Relaxed structures from a DFT study of Mn substituting for Si at the coincidence interface of Si-terminated CoSi2(111) with N-terminated WC-type TaN(0001)

They can include metastable forms and reference structures, such as a clean host or a free molecule. Learned potentials proposed many of the starting structures, and made any amorphous part.

A periodic cell (Co35MnN48Si69Ta36, net moment 3 μB), relaxed in r2SCAN with the first 45 atoms held:
189
Lattice="9.3964 3.255 0 -7.5171 6.51 0 -0.7754 0.2275 25.0582" pbc="T T T"
Ta 1.243 6.477 20.294
Ta -1.62 7.061 20.345
Ta -4.402 7.584 20.32
Ta 0.317 9.251 20.282
Ta 0.34 1.654 20.4
Ta -2.516 2.176 20.389
Ta 5.021 3.206 20.403
Ta 2.19 3.766 20.399
Ta -0.641 4.386 20.411
Ta -3.502 4.877 20.402
Ta -6.312 5.417 20.385
Ta 4.037 5.917 20.4
N -1.221 1.073 21.616
N 5.325 4.849 21.649
N 1.466 8.096 21.562
N -2.223 3.815 21.657
N -5.101 4.271 21.656
N -0.349 6.086 21.668
N -5.903 7.038 21.727
N -1.121 8.677 21.718
N 3.455 2.626 21.77
N 0.604 3.313 21.799
N 2.375 5.402 21.755
N -3.159 6.54 21.75
Si 0.085 7.573 22.545
Si -4.241 7.507 22.83
Si 1.646 4.193 22.98
Si -0.588 0.895 23.198
Si -2.207 4.074 23.346
Si 5.314 4.475 23.313
Si 3.679 7.435 23.266
Co -2.213 6.383 23.612
Co -6.064 6.495 23.664
Co 6.92 2.899 23.793
Co 3.489 3.047 23.754
Co 1.75 6.306 23.801
Co -0.223 3.015 23.899
Co -4.011 3.235 24.411
Si -0.274 5.268 24.539
Si -4.089 5.486 24.519
Si 1.522 8.485 24.531
Si -2.158 1.924 24.7
Si 1.625 2.029 24.684
Si 3.479 5.184 24.723
Si -2.314 8.387 24.719
Si -1.394 6.021 0.989
Si 2.331 6.039 1.034
Si -5.223 6.06 0.992
Si 0.398 9.245 1.05
Si 0.46 2.77 1.11
Si 4.194 2.782 1.096
Si 6.045 5.918 1.457
Co -3.308 4.908 1.699
Co 0.445 4.95 1.785
Co 2.313 8.214 1.767
Co -1.421 1.628 1.901
Co 2.335 1.664 1.872
Co 4.141 4.907 1.944
Co -1.475 8.155 1.874
Si -1.411 3.85 2.628
Si -3.336 7.058 2.634
Si 0.444 7.109 2.586
Si 4.159 7.135 2.635
Si 0.463 0.582 2.66
Si 2.271 3.828 2.673
Si 6.058 3.781 2.714
Si -3.333 4.907 4.091
Si 0.426 4.91 4.12
Si 2.317 8.197 4.117
Si -1.468 1.625 4.205
Si 2.289 1.664 4.174
Si 4.149 4.907 4.226
Si -1.474 8.175 4.176
Co -1.458 3.797 4.913
Co -3.368 7.075 4.925
Co 0.454 7.098 4.861
Co 4.191 7.11 4.924
Co 0.425 0.58 4.979
Co 2.264 3.813 4.981
Co 6.023 3.826 5.006
Si -1.438 6.003 5.526
Si 2.305 6.01 5.684
Si 0.41 9.255 5.694
Si 0.409 2.725 5.787
Si 4.148 2.743 5.765
Si -5.242 6 5.755
Si 6.044 5.994 5.751
Si 0.464 7.129 7.144
Si -1.455 3.76 7.185
Si 4.134 7.067 7.206
Si -3.435 7.163 7.204
Si 0.392 0.579 7.283
Si 2.273 3.787 7.258
Si 5.998 3.836 7.298
Co -1.463 6.072 7.747
Co 2.321 5.972 8.002
Co 0.385 9.247 7.998
Co -5.28 5.972 8.145
Co 6.012 6.02 8.14
Co 0.387 2.736 8.22
Co 4.095 2.741 8.156
Si -3.272 4.991 8.309
Si 0.366 5 8.459
Si -1.52 8.14 8.759
Si 2.2 8.086 8.841
Si -1.504 1.596 8.874
Si 4.113 4.879 8.909
Si 2.268 1.614 8.971
Si -1.572 5.886 10.033
Si 0.295 9.127 10.224
Si 2.181 5.791 10.311
Co -3.539 4.719 10.4
Si 5.979 5.707 10.385
Si -5.51 5.951 10.396
Si 0.416 2.372 10.549
Si 4.058 2.673 10.476
Co 0.211 4.567 10.551
Co -1.51 8.003 11.071
Co -1.549 1.397 11.204
Co 1.962 7.919 11.189
Co 4.076 4.935 11.374
Co 2.339 1.418 11.486
Si -1.742 3.761 11.557
Si -3.324 6.637 11.586
Si 4.138 7.16 11.646
Si 0.145 6.493 11.66
Si 5.976 3.628 11.983
Mn 1.991 3.776 12.071
Si -7.451 6.625 12.262
N -1.288 8.746 13.109
N -1.208 1.052 13.168
N -2.144 3.82 13.238
N 5.292 4.767 13.165
N -6.05 7.086 13.193
N 1.609 8.255 13.158
N 3.293 2.697 13.282
N -5.018 4.314 13.29
N 2.479 5.318 13.29
N -0.275 6.024 13.261
N -3.151 6.468 13.276
N 0.653 3.29 13.373
Ta -2.512 2.157 14.495
Ta 4.942 3.207 14.545
Ta -0.624 4.365 14.546
Ta -3.448 4.858 14.535
Ta 4.072 5.92 14.525
Ta 1.287 6.546 14.51
Ta -1.578 7.076 14.505
Ta -4.428 7.578 14.524
Ta 0.284 9.217 14.517
Ta 0.289 1.669 14.59
Ta -6.25 5.417 14.563
Ta 2.178 3.794 14.651
N -1.28 1.092 16.015
N -2.203 3.786 16.01
N -5.02 4.317 16.019
N 5.31 4.865 16.011
N 2.508 5.435 16.046
N -0.315 5.983 15.999
N -3.147 6.502 16
N -5.972 7.057 16.034
N 1.562 8.145 16.006
N -1.274 8.676 16.002
N 3.428 2.687 16.057
N 0.602 3.263 16.081
Ta 1.24 6.51 17.433
Ta -1.585 7.048 17.431
Ta 0.296 9.226 17.426
Ta 0.293 1.63 17.478
Ta -2.523 2.171 17.454
Ta 4.999 3.249 17.461
Ta 2.178 3.794 17.498
Ta -0.65 4.344 17.47
Ta -3.462 4.871 17.458
Ta -6.277 5.418 17.454
Ta 4.064 5.959 17.468
Ta -4.402 7.581 17.451
N 1.552 8.134 18.845
N -1.26 1.104 18.883
N 3.442 2.704 18.904
N 0.608 3.269 18.925
N -2.213 3.807 18.917
N -5.041 4.327 18.91
N 5.314 4.865 18.913
N 2.495 5.409 18.893
N -0.34 5.975 18.869
N -3.154 6.493 18.881
N -5.977 7.043 18.897
N -1.267 8.673 18.866

A periodic cell (Co35MnN48Si69Ta36, net moment 4 μB), relaxed in r2SCAN with the first 45 atoms held:
189
Lattice="9.3964 3.255 0 -7.5171 6.51 0 -0.7754 0.2275 25.0582" pbc="T T T"
Ta 1.243 6.477 20.294
Ta -1.62 7.061 20.345
Ta -4.402 7.584 20.32
Ta 0.317 9.251 20.282
Ta 0.34 1.654 20.4
Ta -2.516 2.176 20.389
Ta 5.021 3.206 20.403
Ta 2.19 3.766 20.399
Ta -0.641 4.386 20.411
Ta -3.502 4.877 20.402
Ta -6.312 5.417 20.385
Ta 4.037 5.917 20.4
N -1.221 1.073 21.616
N 5.325 4.849 21.649
N 1.466 8.096 21.562
N -2.223 3.815 21.657
N -5.101 4.271 21.656
N -0.349 6.086 21.668
N -5.903 7.038 21.727
N -1.121 8.677 21.718
N 3.455 2.626 21.77
N 0.604 3.313 21.799
N 2.375 5.402 21.755
N -3.159 6.54 21.75
Si 0.085 7.573 22.545
Si -4.241 7.507 22.83
Si 1.646 4.193 22.98
Si -0.588 0.895 23.198
Si -2.207 4.074 23.346
Si 5.314 4.475 23.313
Si 3.679 7.435 23.266
Co -2.213 6.383 23.612
Co -6.064 6.495 23.664
Co 6.92 2.899 23.793
Co 3.489 3.047 23.754
Co 1.75 6.306 23.801
Co -0.223 3.015 23.899
Co -4.011 3.235 24.411
Si -0.274 5.268 24.539
Si -4.089 5.486 24.519
Si 1.522 8.485 24.531
Si -2.158 1.924 24.7
Si 1.625 2.029 24.684
Si 3.479 5.184 24.723
Si -2.314 8.387 24.719
Si -5.218 6.044 0.992
Si -1.389 6.005 0.989
Si 2.339 6.019 1.035
Si 0.467 2.75 1.11
Si 4.204 2.765 1.094
Si 0.409 9.226 1.051
Si 6.065 5.894 1.454
Co -3.303 4.887 1.7
Co 0.452 4.931 1.784
Co 2.323 8.188 1.769
Co -1.404 1.605 1.905
Co 2.346 1.645 1.867
Co 4.157 4.889 1.938
Co -1.463 8.134 1.877
Si -1.4 3.83 2.623
Si -3.324 7.033 2.636
Si 0.454 7.084 2.598
Si 4.171 7.107 2.641
Si 0.48 0.554 2.654
Si 2.285 3.808 2.659
Si 6.075 3.757 2.713
Si -3.322 4.867 4.099
Si 0.447 4.871 4.118
Si 2.334 8.148 4.116
Si -1.446 1.58 4.203
Si 2.313 1.617 4.164
Si 4.176 4.865 4.215
Si -1.447 8.126 4.178
Co -1.435 3.759 4.908
Co -3.347 7.035 4.928
Co 0.478 7.048 4.886
Co 4.199 7.052 4.939
Co 0.45 0.523 4.97
Co 2.3 3.771 4.957
Co 6.044 3.781 5.006
Si -1.422 5.958 5.553
Si 0.437 2.673 5.741
Si -5.213 5.942 5.748
Si 2.324 5.952 5.713
Si 6.072 5.953 5.736
Si 0.433 9.205 5.691
Si 4.178 2.694 5.767
Si -1.4 3.698 7.181
Si 2.294 3.748 7.187
Si 4.148 6.968 7.227
Si -3.379 7.093 7.199
Si 0.489 7.057 7.172
Si 0.436 0.503 7.266
Si 6.034 3.767 7.284
Co -1.42 5.989 7.788
Co 0.424 9.194 7.988
Co 0.476 2.66 8.138
Co -5.233 5.856 8.129
Co 2.322 5.861 8.077
Co 6.072 5.955 8.117
Co 4.115 2.689 8.158
Si -3.229 4.912 8.307
Si 0.341 4.904 8.575
Si -1.472 8.09 8.697
Si -1.447 1.549 8.844
Si 2.217 8.055 8.83
Si 2.324 1.466 8.871
Si 4.241 4.851 8.872
Mn 2.336 3.705 9.802
Si -1.606 5.872 10.071
Si 0.229 9.117 10.24
Co -3.572 4.685 10.392
Si 6 5.689 10.377
Si -5.514 5.971 10.398
Si 2.143 5.997 10.362
Si 0.338 2.397 10.459
Co 0.234 4.682 10.747
Co -1.693 8.065 10.978
Co -1.521 1.421 11.199
Co 2.478 1.594 11.225
Co 1.971 8.019 11.188
Co 4.054 4.953 11.386
Si -1.774 3.783 11.562
Si -3.372 6.611 11.591
Si 0.041 6.763 11.658
Si 4.123 7.168 11.654
Si 6.017 3.65 11.986
Si 2.072 3.757 12.247
Si -7.424 6.681 12.268
N 5.287 4.779 13.148
N -1.324 8.761 13.094
N -1.205 1.074 13.168
N 3.277 2.738 13.239
N -2.155 3.828 13.24
N 2.481 5.284 13.231
N -0.278 6.075 13.216
N -6.051 7.094 13.224
N 1.604 8.275 13.154
N 0.69 3.32 13.304
N -5.032 4.316 13.295
N -3.183 6.478 13.28
Ta -2.515 2.171 14.498
Ta 4.934 3.226 14.543
Ta -0.62 4.39 14.524
Ta -3.454 4.867 14.54
Ta 4.065 5.922 14.524
Ta 1.282 6.543 14.498
Ta -1.594 7.086 14.497
Ta -4.44 7.604 14.521
Ta 0.278 9.229 14.509
Ta 0.292 1.695 14.585
Ta -6.257 5.429 14.566
Ta 2.171 3.807 14.714
N -1.281 1.102 16.009
N -2.201 3.798 16.003
N -5.024 4.324 16.019
N 5.308 4.875 16.012
N -0.32 5.992 15.989
N -3.153 6.51 15.998
N -5.978 7.069 16.033
N 1.553 8.151 15.997
N -1.279 8.684 15.997
N 3.428 2.695 16.066
N 0.593 3.277 16.082
N 2.505 5.449 16.053
Ta 1.235 6.519 17.43
Ta -1.588 7.054 17.427
Ta 0.294 9.232 17.422
Ta 0.289 1.637 17.477
Ta -2.525 2.179 17.454
Ta 4.998 3.256 17.462
Ta 2.176 3.801 17.509
Ta -0.654 4.352 17.466
Ta -3.465 4.878 17.458
Ta -6.28 5.425 17.453
Ta 4.063 5.966 17.469
Ta -4.405 7.586 17.451
N 1.55 8.138 18.843
N -1.262 1.108 18.882
N 3.442 2.707 18.906
N 0.604 3.272 18.926
N -2.215 3.811 18.916
N -5.043 4.332 18.91
N 5.314 4.869 18.913
N 2.494 5.414 18.894
N -0.342 5.98 18.867
N -3.156 6.497 18.88
N -5.979 7.047 18.896
N -1.268 8.677 18.864

A periodic cell (Co35MnN48Si69Ta36, net moment 4.1 μB), relaxed in r2SCAN with the first 45 atoms held:
189
Lattice="9.3964 3.255 0 -7.5171 6.51 0 -0.7754 0.2275 25.0582" pbc="T T T"
Ta 1.243 6.477 20.294
Ta -1.62 7.061 20.345
Ta -4.402 7.584 20.32
Ta 0.317 9.251 20.282
Ta 0.34 1.654 20.4
Ta -2.516 2.176 20.389
Ta 5.021 3.206 20.403
Ta 2.19 3.766 20.399
Ta -0.641 4.386 20.411
Ta -3.502 4.877 20.402
Ta -6.312 5.417 20.385
Ta 4.037 5.917 20.4
N -1.221 1.073 21.616
N 5.325 4.849 21.649
N 1.466 8.096 21.562
N -2.223 3.815 21.657
N -5.101 4.271 21.656
N -0.349 6.086 21.668
N -5.903 7.038 21.727
N -1.121 8.677 21.718
N 3.455 2.626 21.77
N 0.604 3.313 21.799
N 2.375 5.402 21.755
N -3.159 6.54 21.75
Si 0.085 7.573 22.545
Si -4.241 7.507 22.83
Si 1.646 4.193 22.98
Si -0.588 0.895 23.198
Si -2.207 4.074 23.346
Si 5.314 4.475 23.313
Si 3.679 7.435 23.266
Co -2.213 6.383 23.612
Co -6.064 6.495 23.664
Co 6.92 2.899 23.793
Co 3.489 3.047 23.754
Co 1.75 6.306 23.801
Co -0.223 3.015 23.899
Co -4.011 3.235 24.411
Si -0.274 5.268 24.539
Si -4.089 5.486 24.519
Si 1.522 8.485 24.531
Si -2.158 1.924 24.7
Si 1.625 2.029 24.684
Si 3.479 5.184 24.723
Si -2.314 8.387 24.719
Si -1.384 6.021 0.987
Si 2.343 6.039 1.034
Si -5.214 6.06 0.99
Si 0.41 9.246 1.048
Si 0.473 2.769 1.108
Si 4.204 2.781 1.093
Si 6.068 5.918 1.455
Co -3.296 4.907 1.693
Co 0.459 4.951 1.784
Co 2.325 8.214 1.765
Co -1.401 1.629 1.899
Co 2.349 1.664 1.869
Co 4.159 4.908 1.936
Co -1.461 8.155 1.871
Si -1.396 3.853 2.623
Si -3.32 7.057 2.63
Si 0.459 7.109 2.58
Si 4.176 7.135 2.622
Si 0.482 0.582 2.66
Si 2.29 3.829 2.665
Si 6.081 3.782 2.702
Si -3.31 4.911 4.08
Si 0.452 4.906 4.119
Si 2.347 8.197 4.113
Si -1.425 1.631 4.197
Si 2.322 1.662 4.165
Si 4.18 4.899 4.215
Si -1.446 8.177 4.172
Co -1.438 3.805 4.906
Co -3.338 7.073 4.921
Co 0.481 7.097 4.853
Co 4.221 7.102 4.905
Co 0.465 0.583 4.981
Co 2.298 3.806 4.973
Co 6.07 3.837 4.986
Si -1.409 6.009 5.534
Si 4.198 2.745 5.738
Si -5.205 5.99 5.747
Si 2.336 6.004 5.666
Si 6.076 5.998 5.743
Si 0.449 9.257 5.681
Si 0.435 2.733 5.772
Si 0.509 7.132 7.136
Si -1.421 3.768 7.174
Si 4.182 7.057 7.177
Si -3.4 7.162 7.207
Si 0.471 0.596 7.297
Si 2.321 3.756 7.262
Si 6.062 3.845 7.27
Co -1.403 6.064 7.76
Co 2.372 5.977 7.972
Co 0.441 9.257 7.976
Co -3.357 2.768 8.147
Co 4.21 2.761 8.105
Co -5.23 5.906 8.129
Co 0.385 2.765 8.193
Si -3.212 4.99 8.312
Si 0.428 5 8.459
Si -1.449 8.13 8.743
Si 2.236 8.08 8.829
Si -1.487 1.598 8.853
Si 4.15 4.872 8.898
Mn 2.338 1.633 9.04
Si -1.5 5.849 10.036
Si 0.346 9.157 10.189
Si 2.239 5.822 10.256
Si 4.192 2.659 10.431
Co -3.517 4.745 10.405
Si 5.993 5.718 10.394
Si -5.489 6.005 10.405
Si 0.41 2.283 10.492
Co 0.339 4.497 10.572
Co -1.397 7.968 11.065
Co -1.539 1.392 11.202
Co 1.954 7.911 11.182
Co 4.086 4.946 11.405
Co 2.443 1.524 11.609
Si -1.705 3.751 11.564
Si -3.255 6.659 11.572
Si 4.144 7.187 11.634
Si 0.194 6.423 11.678
Si 5.977 3.619 11.976
Si 1.876 3.849 12.195
Si -7.476 6.608 12.288
N -1.29 8.747 13.104
N -1.22 1.053 13.175
N 3.224 2.708 13.22
N -2.142 3.813 13.237
N 5.284 4.774 13.152
N 2.457 5.265 13.226
N -6.068 7.086 13.198
N 1.602 8.249 13.16
N -5.031 4.309 13.285
N -0.289 6.008 13.273
N -3.153 6.471 13.264
N 0.652 3.298 13.373
Ta -2.523 2.157 14.498
Ta 4.93 3.21 14.531
Ta -3.458 4.859 14.527
Ta 4.057 5.909 14.519
Ta 1.276 6.541 14.513
Ta -1.589 7.079 14.507
Ta -4.442 7.584 14.519
Ta 0.273 9.215 14.524
Ta 0.284 1.672 14.598
Ta -0.633 4.369 14.56
Ta -6.257 5.411 14.565
Ta 2.169 3.785 14.704
N -1.286 1.091 16.017
N -2.211 3.787 16.011
N -5.025 4.314 16.013
N 5.3 4.864 16.006
N 2.503 5.437 16.049
N -0.322 5.984 16.003
N -3.153 6.502 15.995
N -5.978 7.056 16.034
N 1.555 8.14 16.005
N -1.284 8.68 15.999
N 3.425 2.682 16.058
N 0.595 3.262 16.093
Ta 1.235 6.51 17.434
Ta -1.59 7.048 17.431
Ta 0.291 9.225 17.427
Ta 0.287 1.629 17.482
Ta -2.529 2.171 17.455
Ta 4.995 3.249 17.46
Ta 2.175 3.793 17.508
Ta -0.657 4.344 17.476
Ta -3.467 4.871 17.456
Ta -6.28 5.417 17.454
Ta 4.06 5.959 17.466
Ta -4.405 7.579 17.451
N 1.55 8.134 18.844
N -1.264 1.104 18.883
N 3.442 2.703 18.905
N 0.605 3.268 18.928
N -2.218 3.807 18.918
N -5.043 4.327 18.909
N 5.311 4.865 18.912
N 2.493 5.41 18.894
N -0.343 5.976 18.87
N -3.157 6.493 18.88
N -5.979 7.042 18.898
N -1.27 8.674 18.866

A periodic cell (Co35MnN48Si69Ta36, net moment 3.4 μB), relaxed in r2SCAN with the first 45 atoms held:
189
Lattice="9.3964 3.255 0 -7.5171 6.51 0 -0.7754 0.2275 25.0582" pbc="T T T"
Ta 1.243 6.477 20.294
Ta -1.62 7.061 20.345
Ta -4.402 7.584 20.32
Ta 0.317 9.251 20.282
Ta 0.34 1.654 20.4
Ta -2.516 2.176 20.389
Ta 5.021 3.206 20.403
Ta 2.19 3.766 20.399
Ta -0.641 4.386 20.411
Ta -3.502 4.877 20.402
Ta -6.312 5.417 20.385
Ta 4.037 5.917 20.4
N -1.221 1.073 21.616
N 5.325 4.849 21.649
N 1.466 8.096 21.562
N -2.223 3.815 21.657
N -5.101 4.271 21.656
N -0.349 6.086 21.668
N -5.903 7.038 21.727
N -1.121 8.677 21.718
N 3.455 2.626 21.77
N 0.604 3.313 21.799
N 2.375 5.402 21.755
N -3.159 6.54 21.75
Si 0.085 7.573 22.545
Si -4.241 7.507 22.83
Si 1.646 4.193 22.98
Si -0.588 0.895 23.198
Si -2.207 4.074 23.346
Si 5.314 4.475 23.313
Si 3.679 7.435 23.266
Co -2.213 6.383 23.612
Co -6.064 6.495 23.664
Co 6.92 2.899 23.793
Co 3.489 3.047 23.754
Co 1.75 6.306 23.801
Co -0.223 3.015 23.899
Co -4.011 3.235 24.411
Si -0.274 5.268 24.539
Si -4.089 5.486 24.519
Si 1.522 8.485 24.531
Si -2.158 1.924 24.7
Si 1.625 2.029 24.684
Si 3.479 5.184 24.723
Si -2.314 8.387 24.719
Si -5.244 6.035 0.985
Si -1.413 5.999 0.981
Si 2.309 6.015 1.027
Si 0.37 9.226 1.047
Si 0.44 2.74 1.11
Si 4.17 2.758 1.093
Si 6.008 5.885 1.449
Co -3.328 4.878 1.685
Co 0.422 4.922 1.775
Co 2.281 8.189 1.752
Co -1.453 1.605 1.895
Co 2.31 1.628 1.866
Co 4.106 4.877 1.934
Co -1.508 8.124 1.87
Si 0.427 0.547 2.643
Si -1.441 3.824 2.612
Si -3.369 7.018 2.636
Si 0.41 7.077 2.559
Si 4.127 7.112 2.591
Si 6.022 3.744 2.7
Si 2.238 3.787 2.665
Si 0.369 4.847 4.106
Si -3.376 4.853 4.076
Si 2.253 8.133 4.093
Si -1.532 1.566 4.194
Si 2.233 1.587 4.163
Si 4.088 4.82 4.207
Si -1.548 8.103 4.166
Co 0.368 7.034 4.826
Co -1.504 3.745 4.895
Co -3.429 7.006 4.937
Co 4.138 7.034 4.859
Co 0.354 0.509 4.957
Co 2.205 3.725 4.965
Co 5.952 3.747 4.985
Si -1.512 5.934 5.584
Si 2.232 5.952 5.575
Si -5.306 5.923 5.706
Si 5.998 5.934 5.684
Si 0.342 9.175 5.667
Si 0.334 2.647 5.768
Si 4.076 2.65 5.768
Si 0.31 7.026 7.102
Si 4.079 6.993 7.122
Si -1.535 3.692 7.171
Si 2.169 3.669 7.229
Si 5.93 3.7 7.246
Si -3.504 7.027 7.227
Si 0.291 0.475 7.256
Co -1.554 5.931 7.849
Co 2.181 5.926 7.834
Co 5.976 5.91 8.028
Co 0.272 9.133 7.973
Co -5.387 5.838 8.053
Co 0.304 2.625 8.201
Co 4.002 2.635 8.211
Si -3.405 4.862 8.436
Si 0.312 4.875 8.488
Si 4.039 4.879 8.49
Si -1.616 1.478 8.839
Si -1.587 7.992 8.787
Si 2.099 7.999 8.766
Si 2.145 1.413 8.934
Si -1.582 5.627 10.114
Si 2.137 5.779 10.116
Si 0.211 9.006 10.195
Si 5.801 5.469 10.289
Si 0.237 2.106 10.435
Si 4.046 2.093 10.45
Si -5.573 5.526 10.391
Co -3.556 4.462 10.537
Co 0.376 4.308 10.607
Co 3.797 4.257 10.565
Co -1.458 7.77 11.146
Co 7.687 4.492 11.213
Co 1.822 7.812 11.152
Co 2.107 1.064 11.293
Si -1.747 3.532 11.568
Si -3.433 6.432 11.602
Si 0.193 6.261 11.662
Mn 3.943 6.386 11.897
Si 5.647 3.617 11.977
Si 2.208 3.849 12.238
Si -7.452 6.565 12.229
N -1.182 1.033 13.141
N 1.621 8.246 13.143
N -1.323 8.769 13.116
N -2.111 3.789 13.239
N -6.012 7.063 13.161
N 3.328 2.807 13.303
N 0.753 3.338 13.291
N -4.997 4.297 13.329
N 5.328 4.84 13.255
N 2.532 5.38 13.258
N -0.258 5.991 13.285
N -3.153 6.486 13.274
Ta 0.326 1.689 14.536
Ta -2.481 2.162 14.512
Ta -0.593 4.367 14.538
Ta -3.434 4.865 14.531
Ta -6.228 5.424 14.545
Ta 1.285 6.565 14.53
Ta -1.569 7.097 14.494
Ta -4.414 7.618 14.51
Ta 0.292 9.224 14.505
Ta 4.965 3.245 14.579
Ta 4.096 5.95 14.595
Ta 2.192 3.835 14.721
N -1.253 1.099 16.004
N -2.187 3.795 16.012
N -5.003 4.341 16.042
N 5.334 4.878 16.045
N -0.308 5.991 15.997
N -3.138 6.518 15.991
N -5.955 7.071 16.016
N 1.571 8.158 16.004
N -1.265 8.686 16.003
N 3.438 2.706 16.075
N 0.615 3.271 16.077
N 2.517 5.46 16.079
Ta 1.244 6.524 17.44
Ta -1.577 7.056 17.429
Ta -4.393 7.589 17.448
Ta 0.307 9.236 17.422
Ta 0.304 1.636 17.466
Ta -2.508 2.18 17.462
Ta 5.01 3.257 17.476
Ta 2.186 3.803 17.514
Ta -0.642 4.351 17.469
Ta -3.45 4.882 17.46
Ta -6.269 5.432 17.453
Ta 4.075 5.972 17.494
N 1.558 8.142 18.845
N -1.25 1.108 18.882
N 3.447 2.707 18.909
N 0.611 3.27 18.925
N -2.206 3.812 18.919
N -5.036 4.337 18.915
N 5.322 4.87 18.921
N 2.498 5.415 18.901
N -0.338 5.979 18.869
N -3.15 6.499 18.88
N -5.972 7.05 18.895
N -1.26 8.676 18.867

A periodic cell (Co35MnN48Si69Ta36, net moment 2.9 μB), relaxed in r2SCAN with the first 45 atoms held:
189
Lattice="9.3964 3.255 0 -7.5171 6.51 0 -0.7754 0.2275 25.0582" pbc="T T T"
Ta 1.243 6.477 20.294
Ta -1.62 7.061 20.345
Ta -4.402 7.584 20.32
Ta 0.317 9.251 20.282
Ta 0.34 1.654 20.4
Ta -2.516 2.176 20.389
Ta 5.021 3.206 20.403
Ta 2.19 3.766 20.399
Ta -0.641 4.386 20.411
Ta -3.502 4.877 20.402
Ta -6.312 5.417 20.385
Ta 4.037 5.917 20.4
N -1.221 1.073 21.616
N 5.325 4.849 21.649
N 1.466 8.096 21.562
N -2.223 3.815 21.657
N -5.101 4.271 21.656
N -0.349 6.086 21.668
N -5.903 7.038 21.727
N -1.121 8.677 21.718
N 3.455 2.626 21.77
N 0.604 3.313 21.799
N 2.375 5.402 21.755
N -3.159 6.54 21.75
Si 0.085 7.573 22.545
Si -4.241 7.507 22.83
Si 1.646 4.193 22.98
Si -0.588 0.895 23.198
Si -2.207 4.074 23.346
Si 5.314 4.475 23.313
Si 3.679 7.435 23.266
Co -2.213 6.383 23.612
Co -6.064 6.495 23.664
Co 6.92 2.899 23.793
Co 3.489 3.047 23.754
Co 1.75 6.306 23.801
Co -0.223 3.015 23.899
Co -4.011 3.235 24.411
Si -0.274 5.268 24.539
Si -4.089 5.486 24.519
Si 1.522 8.485 24.531
Si -2.158 1.924 24.7
Si 1.625 2.029 24.684
Si 3.479 5.184 24.723
Si -2.314 8.387 24.719
Si -1.407 6.045 0.997
Si -5.233 6.085 0.998
Si 2.32 6.068 1.036
Si 0.45 2.804 1.11
Si 4.189 2.807 1.099
Si 7.906 2.765 1.055
Si 6.022 5.962 1.465
Co -3.324 4.946 1.715
Co 0.432 4.984 1.796
Co 2.298 8.243 1.773
Co -1.438 1.674 1.897
Co 2.326 1.699 1.875
Co 4.126 4.937 1.946
Co -1.48 8.186 1.882
Si -1.429 3.894 2.646
Si -3.346 7.1 2.644
Si 0.432 7.142 2.612
Si 0.449 0.623 2.651
Si 6.047 3.822 2.712
Si 2.254 3.867 2.679
Si 4.14 7.17 2.655
Si -3.359 4.974 4.118
Si 0.394 4.982 4.139
Si 2.287 8.249 4.125
Si -1.483 1.703 4.207
Si 2.273 1.733 4.186
Si 4.126 4.985 4.234
Si -1.483 8.238 4.192
Co -1.488 3.878 4.938
Co -3.371 7.148 4.93
Co 0.426 7.163 4.899
Co 4.153 7.179 4.949
Co 0.403 0.636 4.959
Co 2.238 3.898 4.982
Co 6.01 3.909 4.998
Si -1.462 6.075 5.621
Si 4.124 2.827 5.745
Si -5.248 6.083 5.749
Si 2.268 6.076 5.748
Si 0.39 9.326 5.704
Si 0.385 2.797 5.768
Si 6.015 6.079 5.771
Si -1.454 3.857 7.226
Si 0.428 7.199 7.2
Si 4.075 7.17 7.236
Si -3.388 7.255 7.207
Si 0.379 0.645 7.263
Si 2.205 3.925 7.272
Si 5.974 3.942 7.285
Co -1.428 6.117 7.882
Co 0.355 9.353 8.003
Co 0.373 2.788 8.137
Co -3.454 2.861 8.149
Co 4.066 2.878 8.092
Co -5.249 6.101 8.108
Co 2.235 6.085 8.104
Si -3.282 5.082 8.339
Si -1.548 8.26 8.734
Si -1.54 1.724 8.849
Si 0.347 4.979 8.838
Si 2.215 8.263 8.829
Si 2.238 1.765 8.948
Si 4.035 5.008 8.943
Si -1.554 6.098 10.162
Si 0.279 9.251 10.244
Si 4.042 2.905 10.369
Co -3.547 4.853 10.425
Si 5.899 5.849 10.397
Si 2.116 6.068 10.412
Si -5.444 6.177 10.362
Si 0.33 2.791 10.451
Co -1.693 8.239 11.003
Co -1.589 1.611 11.144
Co 0.153 5.002 11.145
Co 2.142 8.312 11.158
Co 2.412 1.734 11.445
Co 3.981 5.054 11.489
Si -1.813 3.909 11.592
Si -3.362 6.781 11.609
Si 4.133 7.312 11.621
Si 0.246 0.619 11.991
Si 6.025 3.752 11.952
Mn 0.186 7.29 12.022
Si 1.914 3.866 12.179
N -1.287 8.74 13.024
N -1.175 1.06 13.126
N 1.595 8.119 13.14
N 5.285 4.772 13.162
N 2.533 5.249 13.221
N -0.27 5.887 13.204
N -6.037 7.118 13.22
N 3.277 2.691 13.26
N -2.173 3.807 13.271
N -5.004 4.308 13.287
N -3.159 6.477 13.276
N 0.695 3.281 13.372
Ta -2.507 2.144 14.499
Ta 4.959 3.195 14.528
Ta -3.452 4.856 14.544
Ta -6.274 5.411 14.51
Ta 4.075 5.907 14.523
Ta 1.279 6.491 14.487
Ta -1.568 7.046 14.49
Ta -4.418 7.582 14.532
Ta 0.304 9.202 14.466
Ta 0.288 1.657 14.596
Ta -0.628 4.343 14.553
Ta 2.194 3.772 14.701
N -1.279 1.076 16.003
N -2.205 3.777 16.015
N -5.027 4.314 16.003
N 5.313 4.856 16.004
N -0.318 5.961 16
N -3.14 6.494 16
N -5.973 7.044 16.023
N 1.559 8.126 15.974
N -1.264 8.661 15.985
N 3.442 2.676 16.061
N 0.606 3.25 16.09
N 2.516 5.422 16.05
Ta -6.279 5.41 17.438
Ta 1.241 6.502 17.426
Ta -1.581 7.04 17.425
Ta 0.299 9.214 17.409
Ta 0.294 1.619 17.477
Ta -2.523 2.161 17.453
Ta 5.006 3.24 17.456
Ta 2.183 3.786 17.507
Ta -0.65 4.334 17.474
Ta -3.464 4.864 17.458
Ta 4.066 5.954 17.464
Ta -4.399 7.571 17.451
N 1.553 8.13 18.837
N -1.26 1.097 18.878
N 3.447 2.699 18.904
N 0.609 3.262 18.926
N -2.214 3.802 18.916
N -5.043 4.324 18.907
N 5.315 4.861 18.911
N 2.496 5.406 18.892
N -0.338 5.971 18.867
N -3.152 6.489 18.88
N -5.976 7.037 18.894
N -1.263 8.669 18.861
